Computed values

r2SCAN+rVV10 run on orthorhombic LaBiO₃ (#62) finished: ΔE_f = -2.46 eV per atom
r²SCAN run on rhombohedral PbPoO₃ (#160) finished: ΔE_f = -1.09 eV per atom
r²SCAN run on cubic PdSnTe (#216) finished: ΔE_f = -0.28 eV per atom
r2SCAN+rVV10 run on trigonal LaNb₆S₈ (#147) finished: ΔE_f = -1.38 eV per atom